Calculated properties

Q: What does r²SCAN give for Y3SnN (Pm-3m)?
A: The real part of the dielectric function at 633 nm is -0.95 and the Im(ε) at 633 nm is 8.3.

Task: estimate the r²SCAN result for Co4Ni3 (P6_3/m).
Answer: n(Co 3d) per atom summed over filled states 7.8, centre of gravity of the occupied Co 3d states with respect to the Fermi energy -2.87 eV, n(Ni 3d) per atom summed over filled states 8.8 and centre of gravity of the occupied Ni 3d states with respect to the Fermi energy -2.52 eV